[PBEsol] ScGa2AlN4 (Pm): mean separation ⟨d⟩ between gallium and its 4 closest neighbors = 1.960 Å
[r2SCAN+D3(BJ)] Al5GaTe6 (aluminum gallium telluride) (Cm, no. 8): mean separation ⟨d⟩ between gallium and its 4 closest neighbors = 2.636 Å, mean separation ⟨d⟩ between aluminum and its 4 closest neighbors = 2.634 Å